DFT results

diamond cubic Si, rhodium interstitial (Rhᵢ), charge +1, spin 1, about Td symmetry, nucleus: Si with 4 Si at 2.35 Å, 5.93 Å from the atom with the most spin, mean of 12 alike; r2SCAN on HSE06 geometries; ∫(ρ↑ − ρ↓) dV over the atom's Voronoi cell 0.006 electrons
3C-SiC, iridium substitutional on silicon (Ir_Si), 3C polytype, charge 0, spin 1/2, about Cs symmetry, nucleus: C with 4 Si at 1.88 to 1.89 Å, 4.77 Å from the atom with the most spin, mean of 2 alike, the 2nd highest in isotropic coupling's size of 4 such; r2SCAN on HSE06 geometries (remark: probably depends on the cell's size); ∫(ρ↑ − ρ↓) dV over the atom's Voronoi cell 0.009 electrons
HfO₂ (Pca2₁, no. 29), tungsten substitutional on hafnium (W_Hf), charge -3, spin 1/2, about C1 symmetry, nucleus: W with 5 O at 2.03 to 2.32 Å and 1 Hf at 2.92 Å, part of the defect and with the most spin; DD-PBE0 on HSE06 geometries (remark: the electron may be partly the host's own); ∫(ρ↑ − ρ↓) dV over the atom's Voronoi cell 0.832 electrons
ordered Hf₀.₅Zr₀.₅O₂ (Pc, no. 7), vacancy–tungsten complex (Va_O–W_Hf), polar orthorhombic phase, Hf and Zr in alternate (001) planes, charge -1, spin 1/2, on the O site with 1 Hf and 2 Zr at a mean 2.11 Å, about C1 symmetry, nucleus: Zr with 7 O at 2.03 to 2.32 Å, 3.44 Å from the atom with the most spin; DD-PBE0 on HSE06 geometries (remark: this charge is never the stable one; the ground state is unsure); ∫(ρ↑ − ρ↓) dV over the atom's Voronoi cell 0.008 electrons